Calculated properties

W on Ga's site with added H near the interface of amorphous Al2O3 on amorphous InGa3Zn2O8, 6.3 Å into the amorphous InGa3Zn2O8 from interface 1
functional: TASK
remark: one site in one model; shallow levels aren't counted; includes a wider rearrangement of the stack
stable charge with the Fermi level at the VBM of amorphous InGa3Zn2O8: 4 e
stable charge with the Fermi level at the CBM of amorphous InGa3Zn2O8: 3 e